- Al2Sc3Y3N8 (#160), +1.5% strain applied along the [1-100] axis: HSE06 calculated band gap 1.07 eV
- Ga7Ti (#225), +0.5% isotropic strain within the (001) plane: PBEsol+SOC calculated band gap 0.00 eV
- AgGaP2Se6 (P-31c): GW (G0W0 from HSE06) calculated band gap 1.81 eV [measured: AgGaP2Se6 (α, orthorhombic, Pbca): band gap = 2.6 eV]
- ReVMo2S8 (#44), +2.4% isotropic strain within the (010) plane: HSE06 calculated band gap 0.69 eV
- Fe2CuAuO4 (#187), -1.2% isotropic strain within the (0001) plane: SCAN+rVV10 calculated band gap 0.00 eV
- ScMg2As2 (#164), -2% isotropic strain within the (10-10) plane: HSE06+D3(BJ) calculated band gap 0.00 eV
- HgGe2O5 (P-1): PBEsol+D3(BJ) calculated band gap 1.03 eV
- NiCo4WSi9 (#160), [1-100] axis strained by -3.6%, remaining dimensions unchanged: r²SCAN calculated band gap 0.00 eV
- Al2Rh5U (#139): HISS calculated band gap 0.00 eV
- Sn2Ta2O7 (C2/m): TM calculated band gap 1.75 eV
- GaAs5Se6Te3 (P3m1): HSE06+D3 calculated band gap 0.53 eV
- Al4CoRu3 (#65): r²SCAN calculated band gap 0.00 eV
- MnMgH6 (#149): mTASK (remark: not the ground state) calculated band gap 1.31 eV
- SnNiNa2O4 (#10), parallel spins: HSE06 calculated band gap 3.14 eV
- Bi2SO6 (#64): N12-SX calculated band gap 2.38 eV
- ordered VS0.8Se1.2 (#156), -1.2% strain applied along the [1-100] axis: HSE06+D3(BJ) calculated band gap 0.00 eV